1. ordered Ga₀.₈₇₅Al₀.₁₂₅As (#216), W_Ga, an ordered alloy, on the 4a site with 4 As neighbours at a mean 2.46 Å: r²SCAN minimum W–As interatomic distance in charge state +1 2.46 angstrom, distance of the W atom from the lattice site, charge +1 0.04 angstrom, minimum W–As interatomic distance in charge state -1 2.42 angstrom, distance of the W atom from the lattice site, charge -1 0.00 angstrom